DFT results

We ran r2SCAN on ZrAgSn [P6_3mc, #186] and found that its Fermi-level density of states is 0.34 per eV per atom.
We ran r2SCAN on VWRhIr [I-4m2] and found that its Fermi-level density of states is 0.73 per eV per atom.
When MnIr2Zn [Fm-3m, #225] is calculated with r2SCAN, the Fermi-level density of states is 0.53 per eV per atom.
We ran r2SCAN on CoZnGa4 [Ibam, #72] and found that its Fermi-level density of states is 0.23 per eV per atom.